According to r2SCAN on r2SCAN+rVV10 geometries, a surface W atom (bonded to 10 W, and to O of the adsorbate; 0.1 Å above the adsorbate-free surface's top heavy atom; one of 2 alike) beside reacted Si(OEt)4 (split into C6H15O3Si (on W) and C2H5O (on W)) on bare W(110) slab (coverage 0.88 per nm²) (remark: other products may be lower) has a Bader charge on W in the ground state of 0.30 e and a final-state partial charge on W from Bader analysis, including the charge of the core hole of -0.28 e.